Calculated properties

| Crystal | Symmetry | Theory | ΔE_mix vs. R-3m MgSe2 and R-3m MgS2 [meV/atom] |
|---|---|---|---|
| MgSeS | Cm, #8 | HSE03 | 22.13 |